DFT results

According to r2SCAN+rVV10, Ta5WPb (P4/nmm) has a ρ of 15.98 g cm⁻³, a cohesive energy per atom of 7.54 eV per atom and a N(E_F) of 0.856 per eV per atom.
According to r²SCAN, the (11-1) surface of AcThB2C2 (C2/m) has a specific surface energy of 1.1 J/m2.
According to r2SCAN+rVV10, harmonic, K2Au2ZrTe4 (C222) has a r2SCAN wavenumber of the lowest Γ-point optical phonon (negative when imaginary) of 17 1/cm, an ω_max(Γ) (r2SCAN, no LO-TO splitting) of 229 1/cm, a r2SCAN frequency of the softest cell-doubling mode (imaginary shown as negative) of 11 1/cm, a r2SCAN most negative phonon frequency (0 if no imaginary modes) of 0 1/cm, a maximum phonon frequency (r2SCAN) of 235 1/cm and a mean vibrational frequency from the r²SCAN functional of 98 1/cm.
Measurements on BaNiS2 (P4/nmm) find a density of 4.94 g/cm³ (tetragonal, single crystal, directly measured density). At the GGA-PBE level, BaNiS2 (P4/nmm) shows a ρ of 4.95 g cm⁻³, an E_compound − E_competing phases of 29 meV/atom, a cohesive energy per atom of 4.42 eV per atom and a N(E_F) of 0.35 per eV per atom.
At the r²SCAN level, a (100)-oriented Ca3Mg4Si4 surface (Immm) shows an E_a(H2(g) dissociative adsorption, r2SCAN) of 0.13 eV, a r2SCAN H2* dissociation barrier of 0.23 eV, a r2SCAN saddle-point energy for H2 dissociation of 0.13 eV and a molecular H2 adsorption energy (DFT, r2SCAN) of -0.09 eV.
At the r²SCAN level, NaSrTbCl6 (P3) shows an enthalpy of formation of -2.6 eV per atom.
At the r²SCAN level, Na4CaMoO6 (Fddd) shows an enthalpy of formation of -2.2 eV per atom.
According to ΔSCF with r2SCAN (spin-purified singlet), co-doped h-BN under an applied strain of (+1, +2)% with C on B sites (-1,0), (0,0), (1,0), (1,1) and N sites (-1,-1), (0,-1), (1,0) plus Be on B site (0,1) has a zero-phonon line energy of 2.625 eV.